Within r2SCAN, a neutral Sn vacancy in a sheet of Cu2SnCl6 (36-atom cell, from the pure elements) is found to have a defect formation enthalpy ΔH_f of 2.37 eV.
PtSbSe [#156] was studied in PET-OMat-S (machine-learned potential) (remark: without LO-TO splitting), where its highest-frequency Γ mode without LO–TO splitting equals 168 1/cm.
The (100) surface of AlZrTaO6 [P42nm] (7.0 Å film) was studied in HSE06, where its computed lowest direct band-gap energy E_dir equals 4.826 eV.
Ca2YZn3 [#123] was studied in HSE06, where its density of electronic states g(E) within roughly 0.2 eV on either side of the Fermi level equals 0.532 states/eV per atom.
Within OFR2, F substituting for B in AlB2-type TiB2 [P6/mmm] (1 in 16) (remark: doubtful: it includes the strain energy of another functional's geometry) is found to have a substitution energy E_sub of 3.46 eV.
Within PBEsol, neutral Cu on the Sr site (Cu_Sr) in SrCu3O4 [#123] (cell size N_atoms = 32) is found to have a density of electronic states g(E) within roughly 0.4 eV on either side of the Fermi level of 0.398 states/eV per atom, a degree of spin polarisation around E_F of 10.28 %, a net spin magnetisation per cell of 1.732 μ_B and a maximum site-projected spin moment of 0.283 μ_B.
N substituting for O (next to 3 Ca and 3 Cd) in Ca2CdO3 [P-3m1] (1 in 12) was studied in r2SCAN (remark: doubtful: the run may have ended in a false, metastable or unconverged electronic or spin state), where its maximum site-projected spin moment equals 0.481 μ_B.
Within r2SCAN, K4AuBr2Cl [#10] is found to have an E_f of -1.65 eV/atom.
Within SevenNet-l3i5+D3(BJ) (machine-learned potential), ordered Zr0.5Ti0.5O2 [#12] is found to have a volume per atom of 13.2 Å3/atom.
Mn5Te6 [#148] was studied in PBEsol+DMFT, where its largest long-lived d-shell local moment in the paramagnetic state equals 3.412 μ_B and its maximum instantaneous local moment of a d shell equals 3.584 μ_B.
Within MS-PBEl, FeCoB [Ima2] is found to have a density of electronic states g(E) within roughly 0.4 eV on either side of the Fermi level of 0.565 states/eV per atom, a degree of spin polarisation around E_F of -41.92 % and a maximum site-projected spin moment of 2.385 μ_B.
As measured, CeIrIn5 (P4/mmm) has a = 4.674, c = 7.501 Å (tetragonal). CeIrIn5 [#123] was studied in PBEsol, where its unit-cell parameter a equals 4.650 angstrom and its c-axis lattice parameter equals 7.401 angstrom.
PtNi2CuAl2 [P4mm] was studied in PBEsol, where its density of electronic states g(E) within roughly 0.2 eV on either side of the Fermi level equals 0.473 states/eV per atom, its polycrystalline shear modulus in the Voigt-Reuss-Hill approximation equals 60.02 GPa, its Young's modulus (Voigt–Reuss–Hill average) equals 162.7 GPa, its elastic modulus C11 equals 206.4 GPa, its elastic modulus C12 equals 173.3 GPa and its elastic modulus C13 equals 176.0 GPa.
Within HSE06, Ga4NAs3 [#38] is found to have a density of electronic states g(E) within roughly 0.4 eV on either side of the Fermi level of 0.083 states/eV per atom.
Within optB88-vdW, Hf2RuSi2 [#12] is found to have a density of electronic states g(E) within roughly 0.2 eV on either side of the Fermi level of 0.432 states/eV per atom.
Within r2SCAN+D3(BJ), V16ON [#65] is found to have a density of electronic states g(E) within roughly 0.4 eV on either side of the Fermi level of 0.916 states/eV per atom and a mixing energy relative to V8O and V8N in the P42/mnm structure of 0.043 meV per atom.